{"compound": "gallium aluminum antimonide (Ga3Al2Sb5)", "space_group": "#160", "method": "PBE", "remark": "doubtful: the gap is so narrow that the bands may be crossed or inverted", "calculated smallest direct gap [eV]": 0.099, "observed": "Al0.4Ga0.6Sb (alloy, F-43m): band gap 1.16 eV (300 K, cast ingot, p-type 8.6e17 to 2.8e18 cm-3, optical)"}
{"compound": "barium iridium manganese oxide (Ba3IrMn2O9)", "space_group": "#160", "system": "-1.5% (0001) biaxial strain", "method": "PBEsol", "net moment [μB/atom]": 0.07}